[r2SCAN] a-InGaZnO4 at a low density of 5.24 g/cm³, O atom (bonded to 1 Ga and 2 Zn; 2.71 Å from the defect) at interstitial H (charge -1; as H on metal; nearest metals In at 1.8 Å, Zn at 2.0 Å, Zn at 2.4 Å, Zn at 2.5 Å and In at 3.2 Å) (remark: such values missed their lab check; a learned potential made the glass; usually not the lowest form at this charge): NQCC C_Q for ¹⁷O = 4.71 MHz, electric field gradient asymmetry parameter = 0.35